InGaZnO4 (P2/m), vacancy of O next to a vacancy of Zn, Ga and Zn ordered in rows, charge +1, spin 1/2, on the O site with 2 Ga and 2 Zn at a mean 1.99 Å, about C1 symmetry, nucleus: In with 6 O at 2.13 to 2.23 Å, 2.22 Å from the atom with the most spin by PBEsol on HSE06 geometries (remark: the isotropic part lacks core polarization) => Fermi contact hyperfine parameter a of ¹¹⁵In -121 MHz, anisotropic ¹¹⁵In hyperfine interaction constant b (A∥ = a + 2b) 0.87 MHz
amorphous Si3N4 with surface densities of 4.3 NH2 and 4.3 NH per nm², reaction N-H* + HfCpCl3 → N-Hf(C5H5)Cl2* + HCl (HfCpCl3 = trichloro(cyclopentadienyl)hafnium) at a full inhibitor layer of acetic acid (bound by AcOH + NH2* → C2H3O2* + NH3; 4.3 per nm²), less one molecule per cell,, A = 1.16 nm², P = 10 Pa by transition-state theory on HSE06-D3(BJ)//r²SCAN+rVV10 (remark: not checked against measurements; its edge-sharing tetrahedra may be unusually reactive; one patch of a glass that a learned potential made; the slab has a lower form; with estimated vibrations) => k_B T² d ln k/dT for the reaction from the adsorbed state at 250 °C 1.69 eV, log10 of the first-order rate constant for reaction of the adsorbed species, in s⁻¹, at 250 °C -3.2, log10 γ (γ = reaction probability per collision) at 250 °C -9.8
fragmentation of surface-bound Mo(NH3)Cl4 into surface-bound MoCl4 and NH3 on the (001) face of beta-Mo2N terminated by molybdenum and nitrogen by r²SCAN+rVV10//rev-vdW-DF2 (remark: the same calculation in rev-vdW-DF2 missed its lab check; may include the slab's own magnetism; only an estimate, as no saddle converged) => energy barrier for the surface reaction from the adsorbed initial state 1.24 eV
amorphous SiO2 with 4.1 OH/nm², band of the rock of CH3 bonded to Si (mixed with the symmetric Si-O stretch of O bonded to two Si; the 2nd highest in wavenumber of 3 such; 2 modes per cell) at the reacting site after the step O-H* + O-SiMe2(NMe2)* → (O)2SiMe2* + HNMe2 (earlier: SiMe2(NMe2)2 binds at O-H and loses NMe2 as HNMe2), slab model with a cell area of 1.5 nm² by GGA-PBEsol (remark: not checked against measurements; one small patch, and a learned potential made the glass; the product may have lower forms) => per-cell infrared absorption intensity for light polarized normal to the surface 0.1 km/mol
reaction cyclo[CH2CH2CH2CHCHCH]* → chd* + H* on N/Ti-terminated TiN(100), chd: 1,3-cyclohexadiene by harmonic transition-state theory on rev-vdW-DF2 (remark: this method missed its lab check on barriers) => log10 of the rate constant of the forward reaction in s⁻¹ at 200 °C 1.3, log10 of the rate constant of the forward reaction in s⁻¹ at 300 °C 3.5, log10 of the rate constant of the forward reaction in s⁻¹ at 400 °C 5.0, log₁₀(k_−1/s⁻¹), reverse step, per site with θ = 1 for each reacting adsorbate, T = 300 °C 11.0
β-Ga2O3, N_O–C_O center, charge 0, spin 1/2, on the O site with 3 Ga at a mean 1.87 Å and the O site with 3 Ga at a mean 1.87 Å, about Cs symmetry, nucleus: N with 1 C at 1.43 Å and 3 Ga at 1.97 to 2.06 Å, part of the defect, 1.43 Å from the atom with the most spin by HSE06 hybrid DFT (remark: this charge is never the stable one) => ¹⁴N isotropic hyperfine coupling constant 3.18 MHz, axial part b of the ¹⁴N hyperfine interaction (A∥ = a_iso + 2b) 7.87 MHz, net spin within the atom's Voronoi cell 0.145 electrons, site-projected net spin of s character (PAW sphere) 0.003 electrons, N_p↑ − N_p↓ in the atom's PAW sphere 0.091 electrons
yttrium-doped Al0.75Sc0.25N, hexagonal BN-like polymorph with planarity enforced, 12.5% cation-site doping, fully relaxed Al30Sc12Y6N48 supercell, one special quasi-random structure by r²SCAN+rVV10 => volume per cation site 23.01 Å3, c/a ratio 1.257
VN (P-6m2), Co_V by r2SCAN meta-GGA (remark: not checked against measurements) => Co impurity formation energy, referenced to bulk Co and bulk V 3.53 eV
dissociation of Al(iPr-AMD)(C2H5)* into Al(C2H5)* and iPr-AMD* on the Al/Ni-terminated NiAl(110) surface, iPr-amd: N,N'-diisopropylacetamidinate by optB88-vdW//rev-vdW-DF2 (remark: the same calculation in rev-vdW-DF2 missed its lab check) => energy barrier for the surface reaction from the adsorbed initial state 1.12 eV
SiCl4 adsorbed on bare C54-TiSi2(001), coverage 0.64 per nm², intact by r²SCAN+rVV10 (remark: not checked against measurements; the thin slab distorts; the surface is metastable, as it has a lower form; at best metastable, as a reacted form is lower in r2SCAN+rVV10) => E_slab+ads − E_slab − E_ads,free -0.73 eV
MoHCp2 adsorbed on Si-terminated tetragonal MoSi2(112) by rev-vdW-DF2 => intramolecular Mo–H bond length of the adsorbed species 1.80 Å
gas-phase reaction BEt3 + H2O → BEt2(OH) + C2H6 by PBE0-D3(BJ) => reaction enthalpy ΔH_r at T = 298 K -130.4 kJ/mol, ΔS(298 K, 1 bar) for the reaction 8 J/(mol K)
substitutional In at a site 3.7 Å below the Cu(110) surface by RPBE on rescaled rev-vdW-DF2 geometries (remark: the same calculation in rev-vdW-DF2 missed its lab check on pure metals) => reaction energy of In-for-Cu substitution by InH3 gas, with 3/2 H2(g) and solid Cu as by-products -1.33 eV
bare Mo(110) slab, reaction MoO2Cl2 → MoO2Cl* + Cl* at a full inhibitor layer of benzaldehyde (bound by benzaldehyde → C7H5O* + ½ H2; 2.0 per nm²), less one molecule per cell,, 1.54 nm² periodic slab model by r²SCAN+rVV10 (remark: not checked against measurements) => reaction energy from the separated reactants to the adsorbed products -4.99 eV
H-terminated Si(001)-(2×1) with one subsurface P atom directly below the reaction site, reaction GeH4(g) + H* → GeH3* + H2(g) (exchange with a surface group; the molecule's Ge atom gives one of its own H atoms to the leaving group, and takes the surface's) at a surface Si atom, 2.36 nm² simulation cell by rev-vdW-DF2//r²SCAN+rVV10 (remark: not checked against measurements; other bonds change too; the product isn't quite the equation's; the saddle covers only part of the step) => barrier for the back reaction of the adsorbed products 0.96 eV
amorphous HfO2 with 6.7 OH/nm², reaction [CH3O3S]* + HfCp(NMe2)3 → NMe2* + [CH3O3S]Hf(C5H5)(NMe2)2* (HfCp(NMe2)3 = (cyclopentadienyl)tris(dimethylamido)hafnium) at a full inhibitor layer of methanesulfonic acid (bound by MeSO3H + OH* → CH3SO3* + H2O; 4.2 per nm²), less one molecule per cell,, A = 1.19 nm², P = 10 Pa by transition-state theory on ωB97M-V//r²SCAN+rVV10 (remark: not checked against measurements; from a constrained structure, not a true saddle; one patch of a glass that a learned potential made; the product can fall back, so it assumes a further step that takes 1 s; the reference layer relaxed to a lower form; with estimated vibrations) => log10 of the site-normalised net rate (s⁻¹) at 150 °C, parallel reactions not considered -16.3, log10 of the site-normalised net rate (s⁻¹) at 250 °C, parallel reactions not considered -14.6, log10 of the site-normalised net rate (s⁻¹) at 350 °C, parallel reactions not considered -14.7